Simulation summary

* RbTlB2Br8 (space group R-3): r2SCAN+rVV10 calculated band gap Eg 4.8 eV
* PaFeCoO₆ (space group P4₂nm): r2SCAN+U E above hull 171 meV/atom, volumetric mass density 7.09 g cm⁻³, formation energy with SOC -2.195 eV/atom
* Cu₂RhBa₂ (space group R3̄m): r2SCAN+rVV10 ħω_p (intraband, unscreened) 2.97 eV, minimum unscreened plasma energy over polarizations 2.92 eV, position of the lowest plasmon resonance 7.05 eV, Q_LSP (−ε′/ε″) at 633 nm 0.03, solar-weighted absorptance of an optically thick sample 48 %, T_lum (film thickness 10 nm) 42 %
* BiPd₂Sr₂ (space group Immm): r2SCAN+rVV10 strontium 4d density of states at the Fermi energy per eV per strontium atom 0.25, palladium 4d density of states at the Fermi energy per eV per palladium atom 0.34, bismuth 6s density of states at the Fermi energy per eV per bismuth atom 0.030, bismuth 6p density of states at the Fermi energy per eV per bismuth atom 0.59